BaGa2GeSe6 (P32, #145), treated as non-magnetic / r2SCAN meta-GGA / density: 5.00 g/cm³ / cohesive energy: 3.66 eV/atom [measured: BaGa2GeSe6 (trigonal, R3): density = 5.201 g/cm³ (X-ray density)]